Simulation summary

Calculations on Zr₂Si in #140 (uniaxial [001] strain of +1.5%, laterally clamped) with DFT-r2SCAN yield an average nearest-neighbour interatomic distance of 2.787 Å, a smallest first-neighbour distance of silicon of 2.686 Å and a d_max from Si to its first coordination shell of 2.837 Å.

With DFT-r2SCAN, we obtain for SrRu₂Ga₅ in #71 (+4.5% [010]/[100] shear strain) an average nearest-neighbour interatomic distance of 2.555 Å, a smallest first-neighbour distance of strontium of 3.269 Å and a d_max from Sr to its first coordination shell of 3.981 Å.

With DFT-PBEsol, we obtain for Fe₂Rh₈Zn₂SnPb₃ in #139 (uniaxial [001] strain of +1.6%, laterally clamped) an average nearest-neighbour interatomic distance of 2.721 Å, a smallest first-neighbour distance of lead of 2.745 Å and a d_max from Pb to its first coordination shell of 2.971 Å.

Calculations on Ba3GeS4 in P4/mmm (on the lattice of Ba3SnS4) with DFT-r2SCAN yield an average nearest-neighbour interatomic distance of 2.991 Å and an average Ge-site bond length (6 nearest neighbors) of 3.065 Å.

Calculations on MgB2GeO6 in R-3 (+1.5% shear strain between [1-100] and [0001]) with DFT-HSE06 yield an average nearest-neighbour interatomic distance of 1.498 Å, a smallest first-neighbour distance of oxygen of 1.374 Å and a d_max from O to its first coordination shell of 1.375 Å.

Calculations on CdGeO₃ in #167 (keeping the ZnGeO₃ lattice) with DFT-r2SCAN yield an average nearest-neighbour interatomic distance of 1.909 Å and an average Cd-site bond length (3 nearest neighbors) of 2.128 Å.

With DFT-HSE06, we obtain for Cs2AgBr7 in I4/mmm (on the lattice of Rb2AgBr7) an average nearest-neighbour interatomic distance of 2.800 Å and an average Cs-site bond length (12 nearest neighbors) of 4.066 Å.

Calculations on WCrNi₆ in #25 (uniaxial [010] strain of +2%, laterally clamped) with DFT-PBEsol yield an average nearest-neighbour interatomic distance of 2.478 Å, a smallest first-neighbour distance of chromium of 2.475 Å and a d_max from Cr to its first coordination shell of 2.524 Å.

Calculations on Fr2NiH4 in I4/mmm (on the lattice of Fr2PtH4) with DFT-HSE06 yield an average nearest-neighbour interatomic distance of 2.029 Å and an average Ni-site bond length (4 nearest neighbors) of 1.542 Å.

Calculations on Cu₂SiSe₃ in #14 ((001) in-plane biaxial strain of +1.5%, no out-of-plane cell relaxation) with DFT-PBEsol yield an average nearest-neighbour interatomic distance of 2.342 Å, a smallest first-neighbour distance of silicon of 2.263 Å and a d_max from Si to its first coordination shell of 2.348 Å.

Calculations on TiCo in #221 ((110) in-plane biaxial strain of +2%, no out-of-plane cell relaxation) with DFT-PBEsol yield an average nearest-neighbour interatomic distance of 2.563 Å, a smallest first-neighbour distance of cobalt of 2.563 Å and a d_max from Co to its first coordination shell of 2.597 Å.

With DFT-r2SCAN, we obtain for Au3B2 in Imma (on the lattice of Ir3B2) an average nearest-neighbour interatomic distance of 2.147 Å and an average distance from the Au site to its first coordination shell of 2.193 Å.

Calculations on MnAg₁₀ in #12 (keeping the MnPd₁₀ lattice) with DFT-PBEsol yield an average nearest-neighbour interatomic distance of 2.710 Å and an average Ag-site bond length (12 nearest neighbors) of 2.735 Å.

Calculations on a 2D form of SnS₂ with DFT-PBEsol yield an average nearest-neighbour interatomic distance of 2.568 Å, a height difference Δz between the highest and lowest atoms of 2.949 Å, a length of lattice vector a of 3.641 Å and an average Sn-site bond length (6 nearest neighbors) of 2.568 Å.

Calculations on Hf₃NiO in #63 (keeping the Hf₃NiN lattice) with DFT-r2SCAN yield an average nearest-neighbour interatomic distance of 2.342 Å and an average O-site bond length (6 nearest neighbors) of 2.277 Å.

Calculations on XeF₂ in #139 (uniaxial [001] strain of +1.5%, laterally clamped) with HSE06+D3 yield an average nearest-neighbour interatomic distance of 1.995 Å, a smallest first-neighbour distance of fluorine of 1.995 Å and a d_max from F to its first coordination shell of 1.995 Å.